[HSE] Na2Tl6TeBr7 [Cm], middle dopant pair (remark: doubtful: it includes the strain energy of another functional's geometry): pair interaction energy (negative = attractive) = -1.097 eV
[SG4] Ta7Nb7V7C12P2 [R3], far pair (remark: doubtful: it includes the strain energy of another functional's geometry): pair interaction energy (negative = attractive) = -0.610 eV
[MACE-MPA-0 (machine-learned potential)] La3Zn8GaIn3 [P-1], middle dopant pair: pair interaction energy (negative = attractive) = 0.000 eV
[r²SCAN+D3(BJ)] Nb6CS7 [P1], middle dopant pair (remark: doubtful: it includes the strain energy of another functional's geometry): pair interaction energy (negative = attractive) = 0.098 eV
[SevenNet-l3i5 (machine-learned potential)] Y7ScSi8 [Pmm2], middle dopant pair: pair interaction energy (negative = attractive) = -0.021 eV
[optPBE-vdW] Cs6Na3Ir3O2Cl16 [P1], dopants close together (remark: doubtful: it includes the strain energy of another functional's geometry): pair interaction energy (negative = attractive) = -0.356 eV
[SCAN] Fe4RuSi7 [Amm2], long dopant–dopant distance (remark: doubtful: it includes the strain energy of another functional's geometry): pair interaction energy (negative = attractive) = 0.546 eV
[SOGGA] Zr6N7Br [P1], dopants close together (remark: doubtful: the cells may differ in a second way, such as a distortion that only some of them made, so their differences needn't come from the stated change): pair interaction energy (negative = attractive) = -5.843 eV
[r²SCAN] Ga3B15P16O2 [Cm], middle dopant pair (remark: doubtful: the cells may differ in a second way, such as a distortion that only some of them made, so their differences needn't come from the stated change): pair interaction energy (negative = attractive) = -5.639 eV
[r²SCAN] Na2ZrGe2SO6 [P1], dopants close together (remark: doubtful: the reference from which the result counts may be unsound): pair interaction energy (negative = attractive) = 0.237 eV
[HSE12s] Pd11SiIn4 [Immm], middle dopant pair (remark: doubtful: it includes the strain energy of another functional's geometry): pair interaction energy (negative = attractive) = -0.539 eV
[SCAN+rVV10] Ga8TaTe7 [C2/m], dopants close together (remark: doubtful: it includes the strain energy of another functional's geometry): pair interaction energy (negative = attractive) = -3.661 eV
[PET-OMAD-S (machine-learned potential)] In6Se7S [R3m], far pair (remark: doubtful: it includes the strain energy of another functional's geometry): pair interaction energy (negative = attractive) = 0.054 eV
[HSE] Pt3BSi8P6 [P1], long dopant–dopant distance (remark: doubtful: it includes the strain energy of another functional's geometry): pair interaction energy (negative = attractive) = 0.750 eV
[GGA-PBEsol] V4SO7 [Cm], long dopant–dopant distance (remark: doubtful): pair interaction energy (negative = attractive) = -1.085 eV
[rVV10] In3Ga21Te10Br2S12 [P31m], middle pair: pair interaction energy (negative = attractive) = 0.166 eV
[PET-OMat-S (machine-learned potential)] CoNi6Ge [Cm], dopants close together: pair interaction energy (negative = attractive) = 0.089 eV
[rMS-RPBEl] In5SnSe6 [P-1], dopants close together (remark: doubtful: it includes the strain energy of another functional's geometry): pair interaction energy (negative = attractive) = -0.099 eV
[HSE] Sc2Cu2Hf2AsS7 [P1], dopants close together (remark: doubtful: it includes the strain energy of another functional's geometry): pair interaction energy (negative = attractive) = -1.730 eV
[rMS-RPBEl] Ta6VMo5C2N6 [Cm], long dopant–dopant distance (remark: doubtful: it includes the strain energy of another functional's geometry): pair interaction energy (negative = attractive) = 0.077 eV
[HSE12s] Ca6Mg3Cu10Au2Ga9 [C2], middle pair (remark: doubtful: it includes the strain energy of another functional's geometry): pair interaction energy (negative = attractive) = -0.009 eV
[TM] V8CdIr7 [C2/m], far pair (remark: doubtful: it includes the strain energy of another functional's geometry): pair interaction energy (negative = attractive) = 0.235 eV
[r²SCAN+D3(BJ)-ATM] Mg5Pt20Zn13Sn2 [P1], long dopant–dopant distance (remark: doubtful): pair interaction energy (negative = attractive) = 0.230 eV
[HSE] Ta4CrCo7 [Cm], dopants close together (remark: doubtful: it includes the strain energy of another functional's geometry): pair interaction energy (negative = attractive) = 10.36 eV
[GGA-PBEsol] InGa7AsP7 [Pm], middle dopant pair (remark: doubtful: the cells may differ in a second way, such as a distortion that only some of them made, so their differences needn't come from the stated change): pair interaction energy (negative = attractive) = 0.088 eV
[N12] Sc4In2Al2ON7 [R3m], far pair (remark: doubtful: it includes the strain energy of another functional's geometry): pair interaction energy (negative = attractive) = 0.476 eV
[PET-MAD-S 1.6 (machine-learned potential)] MgZn3Sn2SO7 [P1], long dopant–dopant distance (remark: doubtful: the cells may differ in a second way, such as a distortion that only some of them made, so their differences needn't come from the stated change): pair interaction energy (negative = attractive) = -0.427 eV
[LDA] In8MgSe7 [Cm], dopants close together (remark: doubtful: it includes the strain energy of another functional's geometry): pair interaction energy (negative = attractive) = -0.888 eV
[GFN1-xTB (tight binding)] LiW15 [R-3m], dopants close together (remark: doubtful: it includes the strain energy of another functional's geometry): pair interaction energy (negative = attractive) = 0.442 eV
[SG4] Ba6Au3Cu9Zn2As10 [C2], dopants close together (remark: doubtful: it includes the strain energy of another functional's geometry): pair interaction energy (negative = attractive) = -0.054 eV
[PET-OMat-S (machine-learned potential)] Ti11SbAl4C8 [P-6m2], middle dopant pair: pair interaction energy (negative = attractive) = 0.181 eV
[r²SCAN+SOC] Zr2MgTi5Ru4 [I4mm], close pair (remark: doubtful: it includes the strain energy of another functional's geometry): pair interaction energy (negative = attractive) = 0.318 eV